| Compound | Functional | Remark | Standard deviation over sites of the transition level (+2/0) [eV] | Standard deviation over sites of the transition level (+2/0, after any downhill hop at each charge) [eV] | Standard deviation over sites of the transition level (+2/0, with both charges kept at one site) [eV] |
|---|---|---|---|---|---|
| O-vacancy defect in a-In-Sn-Zn-O of metal composition In:Sn:Zn = 4:1:1 (atomic) | DD-PBE0 | a learned potential made the glass; not checked against measurements; some of its traps are shallow in r2SCAN, and may ionise in a larger cell; leaves out sites that trap nothing; at some sites another trap is over 1 eV lower | 0.43 | 0.38 | 0.32 |